First-principles data

Formula, Case, Functional, Remark, Thermochemical threshold energy at 0 K [eV]
gas-phase DEA reaction MoFCl + e⁻ → MoCl + F⁻, -, B2GP-PLYP-D3(BJ)//ωB97X-D3(BJ), not checked against measurements, 1.75
dissociative ionization of gaseous NiF by electron impact to form Ni⁺ + F + 2 e⁻, -, PBE0-D3(BJ)//ωB97X-D3(BJ), not checked against measurements, 11.97
gas-phase DEA reaction Si(SiH3)Cl2 + e⁻ → Si(SiH3)Cl + Cl⁻, -, B2GP-PLYP-D3(BJ)//ωB97X-D3(BJ), not checked against measurements, 0.08
Br⁺ fragment ion production via e⁻ + SiBr4 → SiBr3 + Br⁺ + 2e⁻ in the gas phase, -, r2SCAN-D4//ωB97X-D3(BJ), not checked against measurements, 15.46
the gas-phase dissociative electron attachment e⁻ + Mo(NtBu)2(OH) → Mo(NtBu)(OH)⁻ + NtBu, -, PBE0-D3(BJ)//ωB97X-D3(BJ), not checked against measurements, 3.66
the gas-phase dissociative ionization e⁻ + SnF4(NCMe) → SnF4 + MeCN⁺ + 2 e⁻, NCMe: acetonitrile, r2SCAN-D4//ωB97X-D3(BJ), not checked against measurements, 12.48
electron-impact cracking of C2F5CH2OH gas to CF3CF2CHOH⁺ + H + 2e⁻, "parent molecule: 2,2,3,3,3-pentafluoro-1-propanol", B2GP-PLYP-D3(BJ)//ωB97X-D3(BJ), this method's mean absolute error is over its lab check's limit, 12.12
"the gas-phase ion-pair formation e⁻ + IrCp(C4H6) → IrCp⁻ + 1,3-C4H6⁺ + e⁻", ligand: butadiene, B2GP-PLYP-D3(BJ)//ωB97X-D3(BJ), not checked against measurements, 12.69